* bare (0001)-oriented α-Al2O3 substrate, ordered monolayer of the thiol C6H5F9S (R-SH → RS* + H*, R = 1H,1H,2H,2H-perfluorohexyl, H* on a surface anion), surface density 2.56 molecules per nm², 1 in each cell: optB88-vdW on rev-vdW-DF2 geometries (remark: this kind of calculation missed its lab check; such changes were mostly too negative) work function shift relative to the uncoated surface, from the vacuum potential step in the absence of band bending 0.16 eV
* adsorbate-free Ru(0001) surface, ordered monolayer of the thiol C11H22S (R-SH → RS* + ½ H2, R = undec-10-enyl), surface density 4.54 molecules per nm², 2 in each cell: r2SCAN+rVV10 on rev-vdW-DF2 geometries (remark: this kind of calculation missed its lab check; such changes were mostly too negative) ΔWF upon coating -1.65 eV
* bare Cu(111), ordered monolayer of the carboxylic acid C13H26O2 (R-COOH → RCOO* + ½ H2, R = dodecyl), 4.55 molecules per nm², 1 per cell: rev-vdW-DF2 (remark: this kind of calculation missed its lab check; such changes were mostly too negative) ΔWF upon coating -1.07 eV
* (-111) face of bare monoclinic HfO2, ordered monolayer of the thiol C18H38S (R-SH → RS* + H*, R = octadecyl, H* on a surface anion), surface density 4.58 molecules per nm², 2 in each cell: optB88-vdW on rev-vdW-DF2 geometries (remark: this kind of calculation missed its lab check; such changes were mostly too negative; protons moved, so the layer isn't quite the equation's product) work function shift relative to the uncoated surface, from the vacuum potential step in the absence of band bending -0.66 eV
* adsorbate-free Mo(110) surface, ordered monolayer of the thiol C6H5F9S (R-SH → RS* + ½ H2, R = 1H,1H,2H,2H-perfluorohexyl), surface density 3.58 molecules per nm², 1 in each cell: optB88-vdW on rev-vdW-DF2 geometries (remark: this kind of calculation missed its lab check; such changes were mostly too negative; noisy by about 0.05 eV) ΔWF upon coating 0.13 eV
* adsorbate-free W(110) surface, ordered monolayer of the amine C4H11N (R-NH2 → RNH2*, R = butyl), surface density 3.54 molecules per nm², 1 in each cell: rev-vdW-DF2 (remark: this kind of calculation missed its lab check; such changes were mostly too negative) ΔWF upon coating -2.56 eV